Computed values

1. BiAu3Mg2 (space group P4/mmm): r²SCAN optical dielectric constant (real part, 633 nm) -18, ε_2 at 633 nm 20
2. ReK4O5 (space group I4): HSE calculated VBM–CBM gap 2.13 eV
3. Ca2NiAsN (space group P4/mmm): r²SCAN interband imaginary permittivity ε″ at 0.5 eV 12, interband imaginary permittivity ε″ at 0.75 eV 7.9, interband imaginary permittivity ε″ at 1 eV 7.6, interband imaginary permittivity ε″ at 1.25 eV 3.8, interband imaginary permittivity ε″ at 1.5 eV 2.6, interband imaginary permittivity ε″ at 2 eV 2.5
4. MnCa2S3 (space group Pnma): r²SCAN G 27.5 GPa, elastic modulus (E) 70.9 GPa, negative ratio of transverse to axial strain 0.29, crystallographic density D_x 2.96 g cm⁻³, B 55.1 GPa, universal anisotropic index 0.41
5. C2H5CuO4P (space group P21/c): r2SCAN+rVV10 mean atoms-in-molecules (AIM) basin volume for Cu 10.1 Å³, mean atoms-in-molecules (AIM) basin volume for H 5.0 Å³, mean atoms-in-molecules (AIM) basin volume for C 15.0 Å³, mean atoms-in-molecules (AIM) basin volume for P 3.4 Å³, mean atoms-in-molecules (AIM) basin volume for O 15.1 Å³
6. Pt3RuY2Ge4 (space group P-4m2): r²SCAN calculated E_gap with SO coupling 0.00 eV
7. AgPd4 (space group Immm): r²SCAN palladium 4d density of states at the Fermi energy per eV per palladium atom 1.33, silver 4d density of states at the Fermi energy per eV per silver atom 0.14
8. AgPt2RhBa8 (space group P2/m): r²SCAN electronic DOS at the Fermi energy 0.35 per eV per atom